Calculated properties

Q: What does RPBE on r²SCAN geometries give for magnesium diffusing by the vacancy mechanism in TiSi (space group Pnma, orthorhombic) (replacing silicon, paired with a silicon vacancy, with b < c < a) (remark: not checked against measurements; an upper bound; activation energies built on it missed their lab check)?
A: The Em along [010] is 2.76 eV, the Em (3D), upper bound is 2.86 eV and the highest transition-state energy among the impurity hops, referenced to the ground-state impurity–vacancy complex is 2.12 eV.

Task: estimate the optB86b-vdW on r²SCAN geometries result for Sb migration by the vacancy mechanism in RuTi (space group Pm-3m) (on Ru's site, paired with a vacancy of Ru) (remark: not checked against measurements; a structure wasn't relaxed in its final electronic state; an upper bound; activation energies built on it missed their lab check).
Answer: migration barrier in all three dimensions 4.06 eV and highest transition-state energy among the impurity hops, referenced to the ground-state impurity–vacancy complex 1.41 eV

Q: What does r2SCAN give for the tin–vacancy pair moving on the gold sublattice in fcc Au (path: the lowest for long-range travel)?
A: The activation energy for migration is 0.52 eV.

Task: estimate the PBEsol on r²SCAN geometries result for La migration by the vacancy mechanism in NiAl (space group Pm-3m) (on Al's site, paired with a vacancy of Al) (remark: not checked against measurements; activation energies built on it missed their lab check).
Answer: migration barrier in all three dimensions 2.95 eV and highest transition-state energy among the impurity hops, referenced to the ground-state impurity–vacancy complex 2.95 eV

Task: estimate the r2SCAN result for Sb migration by the interstitial mechanism in wurtzite BeO (space group P63mc) (path: the lowest for long-range travel within one plane, charge -1) (remark: not checked against measurements).
Answer: activation energy for migration 1.27 eV

Task: estimate the PBEsol result for diffusion of the pair of substitutional Nb and a vacancy on Al sites along the Σ5 (210)[001] symmetric tilt grain boundary in L12 Al3Sc (remark: not checked against measurements).
Answer: activation energy for migration along [001] 0.79 eV, activation energy for migration along [1-20] 1.23 eV, lowest-direction migration energy relative to bulk -0.52 eV and migration barrier in the easiest direction minus the bulk's, plus the segregation energy -1.77 eV

Q: What does r2SCAN give for palladium interstitial migration in IrO2 (space group P42/mnm, tetragonal) (remark: not checked against measurements)?
A: The Em along [001] is 0.18 eV, the migration barrier in all three dimensions is 2.00 eV and the solution energy at the highest saddle point, relative to bulk Pd is 5.43 eV.

Task: estimate the PBEsol on r²SCAN geometries result for Be migration by the interstitial mechanism in Mo2C (space group Pbcn) (axes a < c < b) (remark: not checked against measurements).
Answer: barrier to migration parallel to the (010) plane 2.03 eV, migration barrier in all three dimensions 2.15 eV and solution energy at the highest saddle point, relative to bulk Be 3.75 eV

Task: estimate the RPBE result for the niobium–vacancy pair moving on the nickel sublattice in Ni (space group Fm-3m, cubic) (path: the lowest for long-range travel).
Answer: activation energy for migration 1.01 eV

Q: What does PBEsol give for diffusion of the interstitial N along the coincidence interface of NiAl(110) with Ta-terminated WC-type TaN(0001) (13:20 surface unit cells, twist angle 16.1°, in-plane strain in TaN of 1.5% and -0.6%) (remark: the same calculation in r2SCAN missed its lab check; an idealized interface)?
A: The activation energy for migration along [001] is 1.91 eV, the activation energy for migration along [1-10] is 1.91 eV, the lowest-direction migration energy relative to bulk is 1.40 eV and the migration barrier in the easiest direction minus the bulk's, plus the segregation energy is -1.39 eV.

Task: estimate the RPBE result for diffusion of the interstitial B along the (114)[1-10] symmetric tilt grain boundary in C11b MoSi2 (remark: not checked against measurements; a path might leave an antisite behind).
Answer: activation energy for migration along [1-10] 1.53 eV, lowest-direction migration energy relative to bulk -0.27 eV and migration barrier in the easiest direction minus the bulk's, plus the segregation energy -1.64 eV

Q: What does optB86b-vdW on r²SCAN geometries give for yttrium diffusing by the vacancy mechanism in TaC (space group Fm-3m, cubic) (substitutional on the Ta site, paired with V_Ta) (remark: not checked against measurements; activation energies built on it missed their lab check)?
A: The migration barrier in all three dimensions is 5.45 eV and the highest transition-state energy among the impurity hops, referenced to the ground-state impurity–vacancy complex is 4.82 eV.